Computed values

| Formula | Symmetry | System | Theory | Remark | Result |
|---|---|---|---|---|---|
| process e⁻ + Co(NO) → Co⁻ + NO (DEA, gas phase) | - | - | B2GP-PLYP-D3(BJ)//ωB97X-D3(BJ) | not checked against measurements; the double hybrid and the other functionals disagree; a ground state's spin is unsure; lacks the spin-orbit correction | thermochemical threshold energy at 0 K -0.38 eV |
| the aqueous cleavage of the Si-Ge bond of SiH(GeH3)(OH)-GeH3 (a cluster model of SiGe) by water | - | 3 further explicit waters, in pure water, direct path with no adduct | r²SCAN-D4/SMD//B3LYP-D4 | this method missed its lab check | Gibbs energy of the reactant complex relative to the separated reactants (25 °C) 8.0 kJ/mol; Gibbs energy of the first transition state relative to the separated reactants (Si-O forms, Si-Ge breaks and H transfer, 25 °C) 77.9 kJ/mol; Gibbs energy of the intermediate relative to the separated reactants (with the bond broken and a new group on the center, 25 °C) 56.5 kJ/mol; Gibbs energy of the product complex relative to the separated reactants (25 °C) -65.6 kJ/mol |
| [Cr(C5H7O2)(H2O)4]2+ cation in aqueous media | - | octahedral, quartet, ligand bound by 2 carbonyl O; ligand, in any protonation state: acetylacetonate | B3LYP-D4/C-PCM with no outer waters | - | shortest bond length from Cr to the ligand's carbonyl O 1.905 Å; longest bond length from Cr to the ligand's carbonyl O 1.911 Å; shortest bond length from Cr to water 2.019 Å; longest bond length from Cr to water 2.051 Å |
| fluorinated α-Al2O3(0001) with 10.2 F/nm² | - | ligand transfer F* + Hacac → acac* + HF, which hands acac to a top Al atom (originally bonded to 2 O and 2 F), periodic surface cell, 1.37 nm² in area | RPBE//r²SCAN+rVV10 | not checked against measurements; the starting site has a lower form | adsorption energy before reaction (negative if bound) -0.51 eV; reaction energy (from the separated reactants to the separated products) -0.38 eV; reaction energy (from the separated reactants to the adsorbed products, before desorption) -0.49 eV; desorption energy of the gaseous product 0.11 eV |
| silicon (100) surface, initially bare with p(2×2) buckled dimers, after adsorption of 1.7 × 10¹⁴ HBr molecules/cm² | - | periodic surface cell, 1.18 nm² in area | rev-vdW-DF2//r²SCAN+rVV10 | r2SCAN+rVV10 missed its lab check on level shifts | shift of the vacuum level from the unmodified surface (against the potential deep in the slab) 0.14 eV |
| NiAl | Pm-3m, cubic | self-supporting film (orientation (111), thickness 1.73 nm), thickness 21 atomic layers, two Al-terminated surfaces, T = 300 K, I ∥ [1-21] | PBEsol on rescaled r²SCAN geometries | not checked against measurements | ballistic conductance per width (Fermi level shifted by -0.2 eV) 16.6 G₀/nm; ballistic conductance per width (Fermi level shifted by -0.1 eV) 16.4 G₀/nm; ballistic conductance per width (Fermi level shifted by +0.1 eV) 16.6 G₀/nm; ballistic conductance per width (Fermi level shifted by +0.2 eV) 15.0 G₀/nm |
| Sr single atom + V_S(top) in free-standing 1T-SnS2 monolayer | - | - | rev-vdW-DF2 on r²SCAN+rVV10 geometries | the same calculation in r2SCAN+rVV10 missed its lab check | binding energy (at its deepest site, against the free atom, positive if bound) 4.80 eV; energy relative to an adatom on the pristine sheet (at its deepest site) -1.07 eV |
| formation of a rearranged WH5⁺ ion via e⁻ + WH6 → WH5⁺ + H + 2e⁻ in the gas phase | - | - | r²SCAN-D4//ωB97X-D3(BJ) | not checked against measurements | thermochemical threshold energy at 0 K 11.29 eV |